Simulation summary

According to PBEsol ΔSCF on r²SCAN+rVV10 geometries, a surface O atom (bonded to Si, and to Zr of the adsorbate; 0.2 Å below the adsorbate-free surface's top heavy atom) beside the adsorbed product of the step O-Zr(C5H5)(NMe2)2* + O3 → O-Zr(NMe2)2(C5H5O3)* (earlier: ZrCp(NMe2)3 binds at O-H and loses NMe2 as HNMe2) on α-cristobalite SiO2(101) with 4.9 single silanols per nm² (coverage 0.61 per nm²) (remark: its lab check passed, but had no case like this; the product may have lower forms) has an EB(O 1s) (adsorbate-free surface E_vac = 0, calibrated to one experimental line) of 536.39 eV and a ΔBE(O 1s) vs. the substrate peak of -1.55 eV.
At the PBEsol ΔSCF on r²SCAN+rVV10 geometries level, a surface O atom (bonded to 2 Hf, and to Si of the adsorbate; 0.1 Å below the adsorbate-free surface's top heavy atom) beside intact adsorbed SiCl4 on hydroxylated monoclinic HfO2(001), with 7.6 bridging OH per nm² (coverage 0.95 per nm²) (remark: its lab check passed, but had no case like this) shows an EB(O 1s) (adsorbate-free surface E_vac = 0, calibrated to one experimental line) of 536.56 eV and a ΔBE(O 1s) vs. the substrate peak of 1.16 eV.
According to r²SCAN ΔSCF on r²SCAN+rVV10 geometries, an O atom (bonded to Mo, and to La of the surface) of intact adsorbed MoO2Cl2 on hydroxylated hexagonal La2O3(0001), with 10.0 OH per nm² (coverage 0.83 per nm²) (remark: its lab check passed, but had no case like this; one of several forms of this termination; the surface is metastable, as it has a lower form; partly dissociated, with a bond stretched by over 18%; a bond of the surface opens; a little less sure, as it converged slowly) has an EB(O 1s) (adsorbate-free surface E_vac = 0, calibrated to one experimental line) of 534.17 eV.